Computed values

Calculations on barium lead lutetium oxide (BaPbLu4O8) (Amm2) with DFT-r2SCAN yield a volume of 15 Å³ per atom.